First-principles data

| formula | space group | system | method | result | measured |
|---|---|---|---|---|---|
| Mg3Al2O6 | R3m, no. 160 | - | GGA-PBEsol | unit-cell parameter a 3.148 Å; c-axis lattice parameter 40.42 Å | - |
| GeSe2 | Fdd2, no. 43 | - | GGA-PBE | unit-cell parameter a 11.73 Å; unit-cell parameter b 24.20 Å; c-axis lattice parameter 8.665 Å; ρ 3.734 g cm⁻³; nearest-neighbor distance averaged over all atoms 2.398 Å; mean interatomic distance between germanium and its 4 nearest neighbouring atoms 2.400 Å | GeSe2 (orthorhombic): density 4.345 g/cm³ |
| Zr2W2C3 | R3m, no. 160 | - | r²SCAN | unit-cell parameter a 3.164 Å; c-axis lattice parameter 30.72 Å | - |
| Cu2InGaSe4 | I-4 | - | GGA-PBE | unit-cell parameter a 5.781 Å; c-axis lattice parameter 11.55 Å | - |
| HfZr5N6 | C2/m, no. 12 | F_{N} center (next to 2 Hf and 4 Zr), doped with 16.7% fluorine | GGA-PBEsol | unit-cell parameter a 16.69 Å; unit-cell parameter b 3.228 Å; c-axis lattice parameter 5.682 Å; average distance from the dopant site to its 6 nearest neighbors 2.441 Å; ΔV_atom/V_atom 2.877 % | - |
| CdSiH6 | R-3 | - | GGA-PBE | unit-cell parameter a 5.073 Å; c-axis lattice parameter 12.45 Å | - |
| Ti2C | Fd-3m, no. 227 | B_{C} center, doped with 25% boron | GGA-PBE | unit-cell parameter a 8.697 Å; average distance from the dopant site to its 6 nearest neighbors 2.165 Å; ΔV_atom/V_atom 2.130 % | - |
| SnPb2Si3Ge6 | P31m, no. 157 | - | r²SCAN | unit-cell parameter a 7.191 Å; c-axis lattice parameter 6.906 Å; ρ 5.655 g cm⁻³; nearest-neighbor distance averaged over all atoms 2.516 Å; min. internuclear distance 2.471 Å | - |
| Pt2CuAl | P4/mmm, no. 123 | - | GGA-PBE | unit-cell parameter a 3.997 Å; c-axis lattice parameter 3.533 Å | - |
| Nb4C3 | R-3m | B substituting for C (site 2 of 2), 1 in 12 | GGA-PBEsol | unit-cell parameter a 3.125 Å; c-axis lattice parameter 30.53 Å; average distance from the dopant site to its 6 nearest neighbors 2.258 Å; ΔV_atom/V_atom 0.520 % | - |
| B4N3As | Pmm2, no. 25 | Ge_{B} center (next to 4 N), doped with 6.25% germanium | r²SCAN | unit-cell parameter a 2.822 Å; unit-cell parameter b 5.734 Å; c-axis lattice parameter 3.942 Å; average distance from the dopant site to its 4 nearest neighbors 1.876 Å; ΔV_atom/V_atom 4.422 % | - |
| ceria (CeO2) | - | N_{O} center, 1 of 16 replaced | GGA-PBE | unit-cell parameter a 5.473 Å; average distance from the dopant site to its 4 nearest neighbors 2.378 Å; ΔV_atom/V_atom 0.501 % | - |
| nevskite (BiSe) | - | - | PBE+D3(BJ) | unit-cell parameter a 4.221 Å; c-axis lattice parameter 22.65 Å | a = 5.99 Å (298 K) |
| WTi3Si4 | Pmm2, no. 25 | - | r²SCAN | unit-cell parameter a 3.001 Å; unit-cell parameter b 8.125 Å; c-axis lattice parameter 4.843 Å | - |
| Ge7Si5 | C2, no. 5 | Ga_{Si} center (next to 2 Ge and 2 Si), doped with 20% gallium | r²SCAN | unit-cell parameter a 12.48 Å; unit-cell parameter b 5.615 Å; c-axis lattice parameter 7.889 Å; average distance from the dopant site to its 4 nearest neighbors 2.421 Å; ΔV_atom/V_atom 1.405 % | - |
| Sn2Ge2SSe3 | Pm, no. 6 | - | r²SCAN+rVV10 | unit-cell parameter a 9.073 Å; unit-cell parameter b 3.916 Å; c-axis lattice parameter 11.17 Å | - |